Computed values

a (001)-oriented BiSb3S6 surface (P21/m, no. 11) was studied in the study of adsorption in HSE06+D4 (starting from r2SCAN+rVV10's structures), where its adsorption energy of CO by HSE06+D4 equals -0.26 eV.

Within the study of adsorption in HSE06+D4 (starting from r2SCAN+rVV10's structures), a (110)-oriented chalcopyrite magnesium silicon diphosphide surface is found to have an adsorption energy of CO by HSE06+D4 of -0.62 eV.

Within the study of adsorption in HSE06+D4 (starting from r2SCAN+rVV10's structures), the (0001) surface of tetradymite (Bi2Te2S) (R-3m) (slab: large) is found to have an adsorption energy of CO by HSE06+D4 of -0.10 eV.

a (11-1)-oriented Ag2InGaO4 surface (P2/m, no. 10) (slab: large) was studied in the study of adsorption in HSE06+D4 (starting from r2SCAN's structures), where its adsorption energy of CO by HSE06+D4 equals -0.36 eV.

Within the study of adsorption in HSE06+D4 (starting from r2SCAN's structures), a (001)-oriented aluminum orthotantalate surface (Pbcn, no. 60) is found to have an adsorption energy of CO by HSE06+D4 of -0.61 eV.

a (110)-oriented Tl2Te5 surface (C2/m, no. 12) was studied in the study of adsorption in HSE06+D4 (starting from r2SCAN+rVV10's structures), where its adsorption energy of CO by HSE06+D4 equals -0.14 eV.

a (20-1)-oriented YCu2Te3 surface (C2/m, no. 12) was studied in the study of adsorption in HSE06+D4 (starting from r2SCAN's structures), where its adsorption energy of CO by HSE06+D4 equals -0.57 eV.

Within the study of adsorption in HSE06+D4 (starting from r2SCAN's structures), a (100)-oriented Mg3ZnTe4 surface (P-43m, no. 215) is found to have an adsorption energy of CO by HSE06+D4 of -0.40 eV.

a (0001)-oriented Ge2Sb2S5 surface (P-3m1, no. 164) was studied in the study of adsorption in HSE06+D4 (starting from r2SCAN's structures), where its adsorption energy of CO by HSE06+D4 equals -0.10 eV.

Within the study of adsorption in HSE06+D4 (starting from r2SCAN+rVV10's structures), a (10-14)-oriented KHoSe2 surface (R-3m, no. 166) is found to have an adsorption energy of CO by HSE06+D4 of -0.55 eV.

a (102)-oriented Ag2BeSnTe4 surface (I-42m, no. 121) (slab: large) was studied in the study of adsorption in HSE06+D4 (starting from r2SCAN's structures), where its adsorption energy of CO by HSE06+D4 equals -0.85 eV.

a (20-1)-oriented ScInTe3 surface (C2/m, no. 12) (slab: large) was studied in the study of adsorption in HSE06+D4 (starting from r2SCAN+rVV10's structures), where its adsorption energy of CO by HSE06+D4 equals -0.11 eV.

The (10-10) surface of TlVCl3 (P63/mmc) was studied in the study of adsorption in HSE06+D4 (starting from r2SCAN+rVV10's structures), where its adsorption energy of CO by HSE06+D4 equals -0.21 eV.

a (100)-oriented beta-zinc diphosphide surface was studied in the study of adsorption in HSE06+D4 (starting from r2SCAN's structures), where its adsorption energy of CO by HSE06+D4 equals -0.52 eV.

a (010)-oriented KBiO2 surface (C2/c, no. 15) was studied in the study of adsorption in HSE06+D4 (starting from r2SCAN+rVV10's structures), where its adsorption energy of CO by HSE06+D4 equals -0.49 eV.

The (10-12) surface of SmCrTeO6 (P-31c) was studied in the study of adsorption in HSE06+D4 (starting from r2SCAN's structures), where its adsorption energy of CO by HSE06+D4 equals -0.73 eV.